Computed values

rev-vdW-DF2//r2SCAN+rVV10 predicts that the reaction O-H* + Ta(NtBu)(NMe2)3 → O-Ta(NtBu)(NMe2)2* + HNMe2 (Ta(NtBu)(NMe2)3 = (tert-butylimido)tris(dimethylamido)tantalum) on amorphous SiO2 with a methylated surface, used as a model of SiOCH, having 2.8 Si-CH3 and 1.4 OH per square nanometer (lateral cell area: 1.45 nm²) (remark: not checked against measurements; one patch of a glass that a learned potential made; the slab may have a lower form) has a reaction energy (from the separated reactants to the adsorbed products) of -1.93 eV, a reaction energy (from the separated reactants to the separated products) of -1.36 eV and a desorption energy of the gaseous product of 0.57 eV.
rev-vdW-DF2 gives the H-transfer step from adsorbed COOH to the Mo(110) surface, COOH* → CO2* + H* (remark: not checked against measurements) a reaction energy (each species adsorbed separately) of -0.83 eV.
optB88-vdW//rev-vdW-DF2 predicts that the reaction Ru(PhEt)(chd)* + O* → Ru(chd)* + cyclo[C(CH2CH3)CH(O)CHCHCHCH]* on Ru(10-15) (PhEt: ethylbenzene, chd: 1,3-cyclohexadiene) (remark: this method puts whole depositions too far uphill; a bond is so stretched that an adsorbate may be little more than its pieces) has a reaction energy (each species adsorbed separately) of 0.85 eV.
r2SCAN+rVV10//rev-vdW-DF2 predicts that the dissociation of adsorbed CH2C(O)CHC(CH2)O to adsorbed CH2CCHC(CH2)O and O on Sc/Si-terminated ScSi(010) (unit cell with c < a < b) (remark: not checked against measurements; the program warned about an electronic state) has a reaction energy (each species adsorbed separately) of 0.17 eV.